{"formula": "Mg7Cu", "sg": "P-6m2", "xc": "DFT (r2SCAN)", "Im ε_inter at ħω = 0.5 eV": 43, "Im ε_inter at ħω = 0.75 eV": 35, "Im ε_inter at ħω = 1 eV": 124, "Im ε_inter at ħω = 1.25 eV": 63, "Im ε_inter at ħω = 1.5 eV": 39, "Im ε_inter at ħω = 2 eV": 12}